DFT results

compound, system, theory, result
polar orthorhombic (Pca21) Hf0.5Zr0.5O2 with Y on 6.25% of the cation sites and compensating vacancies on 1.56% of the O sites, "film orientation (001), +2% biaxial strain, Hf15Zr15Y2O63 simulation cell, one quasi-random structure", r²SCAN+rVV10, mean Bader charge of Y 2.24 e; mean Bader charge of Hf 2.73 e; mean Bader charge of Zr 2.69 e; mean Bader charge of O -1.36 e
"monoclinic (P21/c) ZrO2 with Y on 12.5% of the cation sites and compensating vacancies on 3.12% of the O sites, with the dopants filling adjacent cation planes in turn, normal to the polar phase's c axis", "stress-free, Zr28Y4O62 cell", r²SCAN+rVV10, mean Bader charge of Y 2.23 e; mean Bader charge of Zr 2.67 e; mean Bader charge of O -1.35 e